Computed values

| compound | symmetry | system | theory | remark | result |
|---|---|---|---|---|---|
| TiSi2 | Cmcm | Au on Si's site, the lowest of the inequivalent sites, rich limits set by the pure elements or spontaneous vacancies, ignoring other compounds | RPBE on r²SCAN geometries | not checked against measurements | solution energy (Ti-rich, Au from bulk Au) -0.51 eV; solution energy (Si-rich, Au from bulk Au) 0.18 eV |
| V2AlC | P63/mmc | K on V's site | PBEsol on r²SCAN geometries | not checked against measurements | solution energy (against bulk K and bulk V) 7.54 eV |
| W interstitial in a-GeSe | - | charge +6, Fermi level at mid-gap, mean over cells' lowest sites | r²SCAN+rVV10 on r²SCAN geometries | not checked against measurements; a learned potential made the glass | solution energy (against bulk W) 4.25 eV; solution energy (against a free W atom) -4.11 eV |
| interstitial Zr in a-SiCN:H with 39 at.% H | - | charge +1, Fermi level at mid-gap, mean over cells' lowest sites | HSE06 on r²SCAN geometries | not checked against measurements; the glass is a bond-switching model | solution energy (against a free Zr atom) -4.88 eV |
| vitreous Ga2O3 | - | one triplet O2 molecule, at one cell's lowest site, centred 2.13 Å from the nearest atom of the undisturbed glass, closest contact O to O 2.50 Å | r²SCAN on r²SCAN+rVV10 geometries | not checked against measurements; a learned potential made the glass; bonds of the glass change; the search can miss sites where the gas takes an electron or reacts | solution energy (from the free gas, negative if bound) 0.94 eV |
| HfB2 (hafnium boride) | P6/mmm | bound N–vacancy pair, with the vacancy on the B site,, N next to 2 B, including the vacancy's formation, N taken from N2 gas, removed B referred to the pure element | r²SCAN+rVV10 on rescaled r²SCAN geometries | not checked against measurements | solution energy (without zero-point energy) 3.66 eV; solution energy (with zero-point energy from r2SCAN) 3.65 eV |
| amorphous GeO2 | - | one NH3 molecule, at one cell's lowest site, centred 2.49 Å from the nearest atom of the undisturbed glass, closest contact H to O 1.98 Å | r²SCAN+rVV10 | not checked against measurements; a learned potential made the glass | solution energy (from the free gas, negative if bound) -1.23 eV; zero-point correction to the solution energy 0.15 eV |
| WC (tungsten carbide) | P-6m2 | He in an interstitial position, most stable site, He next to 3 W and 6 C, He taken from He gas | r²SCAN+rVV10 on rescaled r²SCAN geometries | not checked against measurements | solution energy (without zero-point energy) 5.31 eV; solution energy (with zero-point energy from r2SCAN) 5.45 eV |